Computed values

Compound, Symmetry, Method, Remark, Result
CsRbHCl, "R3m, #160", hybrid DFT (HSE06), -, calculated direct band gap 4.56 eV; calculated energy gap including spin-orbit interaction 4.29 eV
dipotassium acetylide, "I41/acd, #142", DFT (r2SCAN), -, calculated direct band gap 3.54 eV
K10O3Br4, "I4/mmm, #139", r²SCAN+rVV10, -, calculated direct band gap 1.31 eV
ZnCr2GeO6, "R3, #146", hybrid DFT (HSE06), -, calculated direct band gap 4.31 eV
Li5Pt2H9, "I4/mcm, #140", hybrid DFT (HSE06), -, calculated direct band gap 1.81 eV; calculated energy gap including spin-orbit interaction 0.78 eV; calculated Eg^dir (with SOC) 1.82 eV
InAl2Sb3, Cc, hybrid DFT (HSE06), -, calculated direct band gap 1.62 eV; calculated energy gap including spin-orbit interaction 1.39 eV; calculated Eg^dir (with SOC) 1.39 eV
Cs2LiAsO4, "Cmc21, #36", hybrid DFT (HSE06), -, calculated direct band gap 5.82 eV; calculated energy gap including spin-orbit interaction 5.82 eV
Sr2SnO2Se2, "C2/m, #12", DFT (r2SCAN), -, calculated direct band gap 2.36 eV; calculated energy gap including spin-orbit interaction 2.29 eV
NdBi(PO4)2, I-4m2, hybrid DFT (HSE06), 4f levels left out, calculated direct band gap 6.17 eV
SrCoRuO5, C2/c, r²SCAN+U, -, calculated direct band gap 0.81 eV
K3Np2PuS6, "C2/m, #12", hybrid DFT (HSE06), -, calculated direct band gap 1.64 eV
TlV2SbO8, "Pnma, #62", hybrid DFT (HSE06), -, calculated direct band gap 4.15 eV; calculated energy gap including spin-orbit interaction 4.14 eV; calculated Eg^dir (with SOC) 4.14 eV